First-principles data

* clean monoclinic HfO2(001) slab, surface Hf atom (bonded to 6 O, and to O of the adsorbate; 1.2 Å below the adsorbate-free surface's top heavy atom) beside intact adsorbed acetic acid, adsorbed at an areal density of 0.95/nm²: r2SCAN+rVV10 (remark: the surface is metastable, as it has a lower form; at best metastable, as a reacted form is lower; a bond of the surface opens) shortest bond length Hf-O 2.00 Å, longest bond length Hf-O 2.31 Å, bond length Hf-O (to the adsorbate) 2.27 Å